DFT results

formula, case, method, remark, "segregation energy at the most stable site, relative to a substitutional site in bulk RuAl (negative = favorable segregation) [eV]"
substitutional Cl on the Al sublattice at the Σ9 (221)/[11̄0] STGB in CsCl-type RuAl, Γ = 1/0.80 atoms/nm², PBEsol, not checked against measurements, -0.87